{"compound": "cubic BP", "space_group": "F-43m", "system": "non-dissociated 60° dislocation, Burgers vector 1/2⟨110⟩, line along ⟨110⟩, glide plane (111), core structure: glide set, with a 5/7 ring and a single period, dipole array with cores 16 Å apart", "method": "DFT-r2SCAN", "remark": "not checked against measurements; the cell has little or no gap, so it may not be converged", "shortest B-P bond (at the B core) [Å]": 1.87, "longest B-P bond (at the B core) [Å]": 2.17, "B-B bond length (at the B core) [Å]": 1.69}